hybrid DFT (HSE06) gives Sc4AgNi2Zn in R-3m a volume of 17.6 Å³/atom.
WC gives PtCsF6 in R-3m, rhombohedral (uniaxially strained by -3% along [1-100]) a volume of 16.4 Å³/atom.
DFT (r2SCAN) predicts that CuK2Cl3 in I4/mmm, tetragonal has a volume of 26.4 Å³/atom.
rev-vdW-DF2 gives SnHf2S2Se4 in P3m1, trigonal (at 3 GPa) a volume of 22.6 Å³/atom.
DFT (PBEsol) predicts that Co8InSiAl6 in Fmmm (no spin) has a volume of 11.6 Å³/atom.
SCAN+rVV10 predicts that Co3RhP in Pm-3m, cubic has a volume of 13.3 Å³/atom.
DFT-LDA gives Zr6CSn in R-3 a volume of 19.7 Å³/atom.
DFT (r2SCAN) gives Ni2TiLaGe2 in P-3m1, trigonal (under biaxial strain of +2% in the (0001) plane) a volume of 17.8 Å³/atom.
SevenNet-l3i5 (machine-learned potential) predicts that In3RhCa4 in Pmm2, orthorhombic has a volume of 28.4 Å³/atom.
DFT (PBEsol) gives CuCo9WNb in R3m, rhombohedral a volume of 11.2 Å³/atom.
PET-OMAD-S (machine-learned potential) gives Cd4ZnS3Se2 in R3m, rhombohedral a volume of 24.9 Å³/atom.
HISS predicts that Ti4CuNi in P4/mmm (at 8 GPa) has a volume of 14.1 Å³/atom.